methyl-terminated OSG (SiCOH) with Me/Si ≈ 0.67 (Si27C18O45H54 cell), reaction Si-CH3 + HBr → Si-Br + CH4 of one molecule with one Si-CH3 bond, for one 1.85 Å Si–C bond selected for low transition-state energy, attacked Si coordinated by 3 O and 1 C, leaving C by 3 H and 1 Si, at 110°, 111° and 112° to the breaking bond | r2SCAN on r2SCAN+rVV10 geometries (remark: barely checked against measurements; the glass is a bond-switching model; probably about 0.2 eV too low, to judge by coupled cluster on molecules) | barrier height ΔE‡ relative to the infinitely separated molecule and glass: 1.47 eV | activation energy relative to the molecule's lowest-energy state next to the bond: 1.55 eV
4H-SiC, V_Si-F_i pair, 4H polytype, charge 0, spin 3/2, on the hexagonal site of Si, about Cs symmetry, nucleus: C with 4 Si at 1.88 to 1.89 Å, 2.87 Å from the atom with the most spin, mean of 2 alike | HSE06 hybrid DFT (remark: a state with opposed spins is lower; not HSE06's ground state) | ¹³C isotropic hyperfine parameter a_iso: 5.46 MHz | axial component b of the carbon-13 hyperfine tensor (A∥ = a + 2b): 1.35 MHz | site spin magnetisation (Voronoi-cell integration): 0.036 electrons | atomic s spin population ρs (PAW sphere): 0.003 electrons | local p-channel spin population (PAW-sphere projection): 0.019 electrons
amorphous InGaZnO4 with 6.9 OH per nm², reaction O-SiH2(NEt2)* + H2O → O-SiH2(OH)* + HNEt2 (co-reactant's ligand exchange; following O-H* + SiH2(NEt2)2 → O-SiH2(NEt2)* + HNEt2; the grafted Si is bonded to one O of the surface), 1.16 nm² cell | transition-state theory on HSE06-D3(BJ)//r2SCAN+rVV10 (remark: r2SCAN+rVV10 missed its lab check on barriers; a lower path may exist; one patch of a glass that a learned potential made) | log10 of the number of barrier crossings per second per free site from the gas at 1 Torr, 100 °C: -1.4 | log10 of the number of barrier crossings per second per free site from the gas at 1 Torr, 200 °C: -0.9 | log10 of the number of barrier crossings per second per free site from the gas at 1 Torr, 300 °C: -0.6 | log10 of the number of barrier crossings per second per free site from the gas at 1 Torr, 400 °C: -0.4 | log10(k/s⁻¹) from the adsorbed state at 100 °C: -0.6 | log10(k/s⁻¹) from the adsorbed state at 200 °C: 2.0
(101)-oriented α-cristobalite SiO2 with a single-silanol surface concentration of 4.9 × 10¹⁴ cm⁻², O atom (in BCl3HHfO2; bonded to B and Hf; accepting an H bond from O) of the adsorbed product of the step B-O-H* + HfCl4 → B-O-HfCl3* + HCl (earlier: BCl3 binds at O-H and loses Cl as HCl, then H2O replaces the grafted group's Cl with OH, releasing HCl (twice)), adsorption density 0.61 nm⁻² | r2SCAN+rVV10 (remark: the product may have lower forms) | d(O–B): 1.35 Å | d(O–Hf): 2.05 Å | H···A distance as acceptor A in O–H···A: 1.78 Å | height h above the top non-H atom of the adsorbate-free slab: 1.1 Å
isolated neutral Ti–Kr atom pair, lowest-lying state found, rV(r)/(Z_1Z_2) in atomic units | scalar-relativistic r2SCAN (remark: not checked against measurements) | screening function Φ(R = 0.25 Å): 0.186 | screening function Φ(R = 0.3 Å): 0.146 | screening function Φ(R = 0.35 Å): 0.118 | screening function Φ(R = 0.4 Å): 0.0936 | screening function Φ(R = 0.45 Å): 0.0740 | screening function Φ(R = 0.5 Å): 0.0596
clean (110) surface of tungsten, Mo atom (in ClMo; bonded to Cl, and to 4 W of the surface) of the adsorbed product of the step MoCl3* → MoCl2* + Cl* (earlier: MoCl5 dissociates at its bond to Cl, then the fragment gives Cl to the face), adsorption density 0.88 nm⁻² | PBEsol ΔSCF on r2SCAN+rVV10 geometries (remark: its lab check passed, but had no case like this; one Cl had left the Mo atom beforehand, which the equation doesn't show; its calibration, in a metal, may not carry over; the product may have lower forms; less sure for a transition metal in a compound) | binding energy Eb of the molybdenum 3d5/2 level with respect to the Fermi energy after calibration to one experimental line: 227.20 eV
LiNbO3-type TaLiO3, Zr_Ta center, using elemental reference phases for the atomic chemical potentials | rev-vdW-DF2 with HSE06 band edges (remark: not checked against measurements) | formation energy ΔEf with the Fermi level at the center of the bandgap: -0.11 eV | favoured charge state with the Fermi energy at the middle of the band gap: -1 e
gas-phase reaction HfCp2Cl2 + SiH(OSiH3)3 → Hf(Si(OSiH3)3)Cp2Cl + HCl, second reactant: a molecular model of a hydride; surface modeled: silica | ωB97X-D3(BJ) | reaction entropy ΔSr (298 K, 1 bar): -47.2 J/(mol K) | change in zero-point energy on reaction: -7.0 kJ mol⁻¹
bare cobalt(0001), tricarbonyl(trimethylenemethane)ruthenium adsorbed on a full inhibitor layer of aniline (bound by aniline → C6H6N* + ½ H2; 2.0 per nm²), less one molecule per cell,, 1.47 nm² supercell, gas pressure 10 Pa | transition-state theory on rev-vdW-DF2//r2SCAN+rVV10 (remark: not checked against measurements; with estimated vibrations) | log10(equilibrium coverage) of the molecularly adsorbed species at 250 °C, as a fraction of sites and with reactions neglected: -7.4
perovskite BaTiO3 with 1 Ca for Ba in 8 formula units, stress-free, space group Cm | DFT (PBEsol) (remark: not checked against measurements; functionals give different space groups) | lowest zone-center optical phonon frequency of the 40-atom cell without LO-TO splitting: 78 cm-1 | highest zone-centre optical phonon frequency in the 40-atom cell without LO-TO splitting: 781 cm-1
capture of a free electron by vapor-phase NbO2(OH) with dissociation to NbO2⁻ + OH | B2GP-PLYP-D3(BJ)//ωB97X-D3(BJ) (remark: not checked against measurements) | thermochemical threshold at 0 K: 3.30 eV
an isolated pair of neutral Ca and Cd atoms, lowest electronic state found, spin-unrestricted | scalar-relativistic r2SCAN | ⟨S²⟩(R = 1.2 Å): 2.02 | ⟨S²⟩(R = 1.3 Å): 2.01 | ⟨S²⟩(R = 1.4 Å): 2.01 | ⟨S²⟩(R = 1.5 Å): 2.01 | ⟨S²⟩(R = 1.6 Å): 2.01 | ⟨S²⟩(R = 1.8 Å): 2.01